Calculated properties

gas-phase reaction TaHCl4 → TaHCl3 + Cl by a collision-limit estimate on r2SCAN-D4//PBE0-D3(BJ) (remark: not checked against measurements) → log10 of the upper limit to the high-pressure-limit rate constant (s⁻¹) at 200 °C -26.3, log10 of the upper limit to the high-pressure-limit rate constant (s⁻¹) at 300 °C -18.7, log10 of the upper limit to the high-pressure-limit rate constant (s⁻¹) at 400 °C -13.3
amorphous HfO2 surface bearing 6.7 OH groups per nm², tricarbonyl(2,3-dimethylbutadiene)ruthenium adsorbed, surface cell area 1.19 nm² by ωB97M-V//r2SCAN+rVV10 (remark: not checked against measurements; one patch of a glass that a learned potential made) → E_ads of the molecule (negative = bound) -1.18 eV
solid Zn(tmeda)(C3H9SSi)2 (C3H9SSi has SMILES C[Si](C)(C)[S-]), molecular crystal, space group C2/c, 6 formula units per primitive cell, an ordered model of a disordered crystal by r2SCAN-D4//rev-vdW-DF2 (remark: the same calculation in rev-vdW-DF2 missed its lab check on differences between like compounds) → energy of sublimation in the static-lattice approximation 125.6 kJ mol⁻¹, latent heat of sublimation at 298 K, estimated by subtracting 2RT from the static energy 120.7 kJ mol⁻¹, D4 term of the sublimation energy excluding zero-point and thermal effects 76.4 kJ mol⁻¹
β-Si3N4, Va(N)-Mg(Si), N site, CN = 3 (Si), d_avg = 1.73 Å, M = 1 μB (q = 0), 0 μB (q = -1) by HSE06 (remark: one charge is never the lowest (negative U); from an extrapolated curve; such values missed their lab check) → E_rel (q = 0, from the q = -1 geometry) 1.34 eV, Huang-Rhys parameter for charge state 0, from the relaxed geometry of charge state -1 36
gas-phase reaction AlH2(nPr) → AlH + C3H8 by transition-state theory on ωB97M(2)//PBE0-D3(BJ) (remark: not checked against measurements) → lg(k∞/s⁻¹) at T = 200 °C -16.1, lg(k∞/s⁻¹) at T = 300 °C -11.1, lg(k∞/s⁻¹) at T = 400 °C -7.5
Σ11 (113)[1-10] symmetric tilt grain boundary in bcc Ta by LAK + Landauer transport (remark: the same calculation in r2SCAN missed its lab check) → resistance-area product 0.843 fΩ m², mean electron reflectivity 58.4 %, area-normalized Landauer conductance 0.6918 ×10¹⁵ S/m²
isolated neutral Hf–Re diatomic system, energetically lowest electronic state obtained by scalar-relativistic r2SCAN → HOMO eigenvalue at an interatomic distance of 0.45 Å -3.27 eV, HOMO eigenvalue at an interatomic distance of 0.5 Å -2.94 eV, HOMO eigenvalue at an interatomic distance of 0.6 Å -1.75 eV, HOMO eigenvalue at an interatomic distance of 0.7 Å -1.84 eV, HOMO eigenvalue at an interatomic distance of 0.8 Å -2.38 eV, HOMO eigenvalue at an interatomic distance of 0.9 Å -2.63 eV
tricarbonyl(1,3-cyclohexadiene)ruthenium adsorbed on amorphous SiO2 with 4.1 Si-CH3 per nm², associative (non-dissociative) adsorption at 0.69 nm⁻² by RPBE-D3//r2SCAN+rVV10 (remark: not checked against measurements; one small patch, and a learned potential made the glass) → energy of adsorption, negative when adsorption is favorable -0.63 eV
one F atom replacing one O atom in a-InGaZnO4 cooled at a rate of 270 K ps⁻¹, original O coordination: 2 Ga at 1.88 and 2.22 Å, 2 In at 2.18 and 2.30 Å, electron chemical potential at the CBM, referred to half a molecule each of F2 and O2 by HSE06 (remark: a learned potential made the glass; not checked against measurements; one site in one model; may include the glass's own relaxation; includes a lasting rearrangement of the glass) → energy required to form the defect in charge state -1 0.21 eV
interstitial hydrogen in amorphous gallium zinc oxide (Ga:Zn = 1:1), 162-atom supercell, sample 2 by r2SCAN + transition-state theory (remark: a learned potential made the glass; the activation energy is too high, to judge by measurements) → activation energy of the defect's diffusivity at charge +1, 100 to 400 °C 1.10 eV, log10 D_0 (cm²/s), q = +1, 100–400 °C -1.2
diamond cubic Si (Fd-3m), interstitial B, net spin 1 μB at charge 0 and 0 μB at charge -1 by DD-r2SCAN (remark: one charge is never the lowest (negative U); from an extrapolated curve; such barriers missed their lab check, and real ones can be far lower) → classical hole-capture energy barrier from the crossing of the configuration-coordinate curves, initial charge -1 0.37 eV
the reaction RhCl3* → RhCl2* + Cl* on Al/Rh-terminated RhAl(110) by harmonic transition-state theory on r2SCAN+rVV10//rev-vdW-DF2 (remark: the same calculation in rev-vdW-DF2 missed its lab check on barriers; it probably has a faster way to split) → lg(k_fwd/s⁻¹) at 200 °C 10.1, lg(k_fwd/s⁻¹) at 300 °C 10.5, lg(k_fwd/s⁻¹) at 400 °C 10.8, common logarithm of the rate constant of the back reaction in s⁻¹ per site, at 300 °C and unit coverages 2.9, log10 of the reaction probability per incident gas molecule at 300 °C 0.0
ZrCl4 (P2/c) by optB88-vdW//rev-vdW-DF2 (remark: not checked against measurements; has imaginary modes) → ΔH_f(298 K) from Zr(s) and Cl2(g, 1 bar), harmonic approximation -2.058 eV/atom
amorphous Ga-Zn oxide (Ga:Zn = 2:1), O atom (neighbours Ga at 1.91 Å (which has 3 O), Ga at 1.92 Å (4 O), Ga at 1.92 Å (4 O), Zn at 2.36 Å (4 O); 3.17 Å from the defect) at an O vacancy (charge +1; the missing O was bonded to 2 Ga and 1 Zn; nearest metals Zn at 1.6 Å, Ga at 1.7 Å, Ga at 2.7 Å, Ga at 3.2 Å and Ga at 3.5 Å) by r2SCAN (remark: a learned potential made the glass; this form is never the stable one in HSE06) → atomic s spin population ρ_s in the PAW sphere 0.004 electrons, p-projected spin density integrated over the atomic PAW sphere 0.058 electrons
gaseous InMe(NH2), name: amido(methyl)indium by binary-encounter-Bethe (BEB) theory on Hartree-Fock orbitals with an ωB97M-V threshold (remark: not checked against measurements) → electron-impact total ionization cross section (TICS) at 8 eV 0.117 Å², electron-impact total ionization cross section (TICS) at 10 eV 0.482 Å², electron-impact total ionization cross section (TICS) at 12 eV 1.15 Å², electron-impact total ionization cross section (TICS) at 15 eV 2.20 Å², electron-impact total ionization cross section (TICS) at 20 eV 4.32 Å², electron-impact total ionization cross section (TICS) at 30 eV 7.06 Å²
Mo3NiB3 (Cmcm), r2SCAN structure, axes a < b < c by LAK + Boltzmann transport with a constant mean free path (remark: not checked against measurements) → orbital contribution to the transverse MR ratio (3-axis avg., B·λ = 100 T·nm) 2.1 %, orbital contribution to the transverse MR ratio (3-axis avg., B·λ = 1000 T·nm) 43 %, three-axis-averaged longitudinal orbital magnetoresistance at Bλ = 100 T·nm 0.97 %, three-axis-averaged longitudinal orbital magnetoresistance at Bλ = 1000 T·nm 18 %
Pt_5 on tetragonal W2N (β-Mo2N type), clean (001) surface by PBEsol (remark: the surface is metastable, as it has a lower form; the same calculation in r2SCAN+rVV10 missed its lab check; reactions weren't searched for, so a lower one may exist) → ΔE (surface-bond-breaking vs lowest-energy intact configuration) -0.19 eV
reaction CHCHO* + O* → CHCO* + OH* on the Mo(111) surface by rev-vdW-DF2 → TS C···H distance (bond cleavage) 1.46 Å, forming H-O bond distance at the TS 1.35 Å, magnitude of the imaginary vibrational wavenumber at the saddle point, slab kept rigid 1527 1/cm, net Bader charge of the adsorbate at the transition state -2.42 e, ΔE_ZPE‡ for the forward reaction -0.20 eV
isolated neutral Mo–Cs diatomic system, lowest-energy state found, classical scattering from the repulsive branch, as a function of c.m. collision energy by scalar-relativistic CCSD(T) (remark: not checked against measurements; less sure, as one determinant describes the pair poorly) → transport cross-section σ_tr at E = 100 eV 5.71 Å², transport cross-section σ_tr at E = 300 eV 3.62 Å², transport cross-section σ_tr at E = 1000 eV 1.97 Å², transport cross-section σ_tr at E = 3000 eV 1.06 Å²
gaseous SiH3(Me-amd)⁺, doublet, rearranged, cation of: (N,N'-dimethylacetamidinato)silane by ωB97X-D3(BJ) → Hirshfeld charge on Si 0.38 e, Hirshfeld spin on Si 0.77
180° domain wall on (010) in polar orthorhombic (Pca21) Hf0.5Zr0.5O2, with the tetragonal pattern kept and the polar layers shifted by half a cell, cations ordered in planes that alternate along c, at +2% biaxial strain across the polar axis by HSE06 on r2SCAN+rVV10 geometries (remark: not checked against measurements) → domain wall energy 214.7 mJ/m²
zinc-blende Si0.5Ge0.5, Nb(Si) defect, ordered compound, not a random alloy, M_tot(q = 0) = 1 μB, M_tot(q = -1) = 2 μB by HISS (remark: such values missed their lab check) → vertical luminescence energy for conduction-band electron capture, initial defect charge 0 0.72 eV, vertical photoionisation energy for electron release from charge state -1 0.78 eV, vertical emission energy for recombination of a valence band hole with the defect in charge state -1 0.57 eV, E_abs for hole photoemission to the valence band from q = 0 (vertical) 0.63 eV
NbSi2 (P6222), randomly placed Si vacancies, 5% of Si sites, equivalent to 3.2 per 100 total lattice sites, no thermal vibrations, isotropic average by PBEsol + Kubo-Greenwood (remark: not checked against measurements) → ρ_0 129 micro-ohm cm, ratio of residual resistivity ρ_0 to defect content 41 μΩ cm per % of sites
amorphous Al2O3 with 7.2 F per nm², surface Al atom (bonded to F and 4 O, and to Cl of the adsorbate; 1.7 Å below the adsorbate-free surface's top heavy atom) beside intact adsorbed AlCl3, coverage 0.90 per nm² by PBEsol ΔSCF on r2SCAN+rVV10 geometries (remark: its lab check passed, but had no case like this; one small patch, and a learned potential made the glass; the surface is metastable, as it has a lower form; its calibration, in a metal, may not carry over; a bond of the surface opens) → Al 2p3/2 XPS peak position on a binding-energy scale zeroed at the adsorbate-free surface's vacuum level and calibrated with one measured line 81.46 eV